TiN(111) with NH adsorbed at full coverage in the would-be N positions of the next layer, reaction N-H* + HfCl4 → N-HfCl3* + HCl, in-plane cell area 0.93 nm²
functional: rev-vdW-DF2//r²SCAN+rVV10
remark: r2SCAN+rVV10 missed its lab check on barriers
activation barrier relative to the adsorbed state: 0.37 eV
ΔETS (vs. separated reactants): -0.95 eV

α-cristobalite SiO2(101) with 4.9 single silanols per nm², etch step (*O)3Si(OH) + HF(g) → (*O)2SiF(OH) + *OH (HF breaking the Si-O back bond), 1.63 nm² cell
functional: ωB97M-V//r²SCAN+rVV10 with a CCSD(T) cluster correction
remark: r2SCAN+rVV10 missed its lab check on barriers; a higher saddle may lie on the way
Ea from the adsorbed state: 1.51 eV
apparent activation barrier relative to the separated reactants: 0.89 eV
transition-state energy relative to the final state, ETS − EFS: 0.70 eV

H-terminated Si(111) (one H per surface Si atom), etch step (*Si)GeH2Cl + HCl(g) → *SiH + GeH2Cl2(g) (HCl breaking the last Ge-Si back bond), A_cell = 1.15 nm²
functional: HSE06-D3(BJ)//r²SCAN+rVV10 with a ωB97M-V cluster correction
remark: r2SCAN+rVV10 missed its lab check on barriers
Ea (from the adsorbed state): 2.05 eV
transition state energy ETS referenced to the free reactants: 1.80 eV
reverse activation barrier with respect to the adsorbed final state: 2.18 eV

clean Si(001)-2×1, reaction Sb (second layer) + Si (top layer) → Sb (top layer) + Si (second layer) (direct exchange between the top two layers; the two bonded atoms swap places directly, with no adatom or vacancy to help), 2.36 nm² cell
functional: RPBE//r²SCAN+rVV10
remark: not checked against measurements; a bare dimer is flat rather than buckled in some state; its electronic state is in doubt
activation energy barrier (Ea): 0.72 eV
reverse barrier height Eb,rev: 1.85 eV

bare β-Si₃N₄(0001), reaction Hf(NMe2)4 → Hf(NMe2)3* + NMe2* (dissociative adsorption), in-plane supercell area 1.50 nm²
functional: HSE06-D3(BJ)//r²SCAN+rVV10
remark: r2SCAN+rVV10 missed its lab check on barriers; a higher saddle may lie on the way; the saddle may be that of another motion
Ea from the adsorbed state: 0.92 eV
relative energy of the transition state (zero = separated reactants): -5.72 eV

H-terminated Ge(110) except at the reaction site, reaction Si2H6(g) → SiH3* + SiH3* (dissociative adsorption) at two bonded surface atoms (bare Ge and bare Ge), in-plane supercell area 1.36 nm²
functional: rev-vdW-DF2//r²SCAN+rVV10
remark: r2SCAN+rVV10 missed its lab check on barriers
Ea from the adsorbed state: 0.92 eV
relative energy of the transition state (zero = separated reactants): 0.58 eV
reverse barrier height Eb,rev: 2.15 eV
effective energy barrier (largest climb from any state to any later state on the path): 0.92 eV

Ge(001)-(2×1):H surface, apart from the reacting sites, reaction SiH2Cl2(g) → SiH2Cl* + Cl* (dissociative adsorption; SiH2Cl goes to the Ge atom and Cl to the Si atom) at the two atoms of one dimer (bare Ge and bare Si), in-plane supercell area 2.56 nm²
functional: HSE06-D3(BJ)//r²SCAN+rVV10 with a ωB97M-V cluster correction
remark: r2SCAN+rVV10 missed its lab check on barriers; a barrierless path may exist
Ea from the adsorbed state: 0.19 eV
relative energy of the transition state (zero = separated reactants): -0.31 eV
reverse barrier height Eb,rev: 1.81 eV
effective energy barrier (largest climb from any state to any later state on the path): 0.19 eV

clean AlAs(110), reaction Sb (adatom) + As (top layer) → Sb (top layer) + As (adatom) (an adatom's exchange into the top layer), 1.36 nm² cell
functional: r²SCAN+rVV10
remark: not checked against measurements; a lower path may exist
activation energy barrier (Ea): 1.43 eV
reverse barrier height Eb,rev: 0.84 eV

a-HfO₂ with a surface OH coverage of 6.7 per nm², reaction C3H9Si* + H2O → C3H10OSi + H* at a full inhibitor layer of hexamethyldisilazane (bound by SiMe3(NHSiMe3) + H* → SiC3H9* + SiC3H11N; 2.5 per nm²), in-plane cell area 1.19 nm²
functional: optB88-vdW//r²SCAN+rVV10
remark: r2SCAN+rVV10 missed its lab check on layers' densities and losses; one patch of a glass that a learned potential made
activation barrier relative to the adsorbed state: 2.12 eV
ΔETS (vs. separated reactants): 1.17 eV
energy change of reaction from isolated reactants to adsorbed products: -0.35 eV
ΔEr for non-interacting reactants going to non-interacting products: 0.55 eV
desorption energy E_des of the gas-phase product: 0.90 eV

hydroxylated α-Al2O3(0001), with 15.3 bridging OH per nm², reaction O-H* + AlMe2(OiPr) → O-AlMe2* + iPrOH (first ligand exchange), A_cell = 1.37 nm²
functional: HSE06-D3(BJ)//r²SCAN+rVV10
remark: r2SCAN+rVV10 missed its lab check on barriers
activation energy Ea measured from the adsorbed state: 0.63 eV
transition state energy ETS referenced to the non-interacting reactants: -1.70 eV
reverse activation barrier Ea,r with respect to the adsorbed products: 0.39 eV
overall energy barrier including desorption (largest rise from any state to a subsequent one): 1.52 eV

clean W(110) surface, reaction SiMe3(NHSiMe3) → C6H18NSi2* + H* (by C-H scission; SiMe3(NHSiMe3) = hexamethyldisilazane), in-plane cell area 1.13 nm²
functional: rev-vdW-DF2//r²SCAN+rVV10
remark: r2SCAN+rVV10 missed its lab check on barriers
activation barrier relative to the adsorbed state: 0.29 eV
ΔETS (vs. separated reactants): -0.45 eV

H-covered 4H-SiC(000-1), reaction SiH2Cl2(g) + H* → SiH2Cl* + HCl(g) (exchange with a surface group; the two bonds swap partners) at a surface C atom, 0.98 nm² cell
functional: rev-vdW-DF2//r²SCAN+rVV10
remark: not checked against measurements
activation energy Ea measured from the adsorbed state: 2.40 eV
transition state energy ETS referenced to the non-interacting reactants: 2.10 eV
reverse activation barrier Ea,r with respect to the adsorbed products: 1.93 eV
overall energy barrier including desorption (largest rise from any state to a subsequent one): 2.40 eV